Simulation summary

According to r2SCAN+rVV10, Be4GeTe5 in P3m1 has a shear modulus of 38 GPa and a Young's modulus of 92 GPa.
According to r2SCAN+U+rVV10, TiV2O7 in Pa-3 has a bulk modulus of 58 GPa.
At the r²SCAN level, Ni2Be in I4/mmm shows a shear modulus of 106 GPa and a Young's modulus of 272 GPa.
According to r²SCAN, cubic NbIn4 in Im-3m, No. 229 (remark: the magnetic order is undecided) has a largest atomic moment of 0.37 μB, a magnetisation of 0.00 T, a size of the spin polarisation at Fermi level of 0.00 % and a lead of parallel spins over the best other order of -1 meV per magnetic atom.